Computed values

DFT-LDA run on ordered CdSe₀.₄Te₀.₆ (Cm, no. 8), Sb incorporated on the Se sublattice (SbSe), 1 in every 6 substituted (remark: doubtful: it includes the strain energy of another functional's geometry) finished: ΔE_sub = 1.80 eV
GGA-PBEsol run on ScGeTe₃, I incorporated on the Te sublattice (ITe) (next to 3 Ge and 3 Sc) in a sheet, 1 in every 12 substituted finished: ΔE_sub = -0.84 eV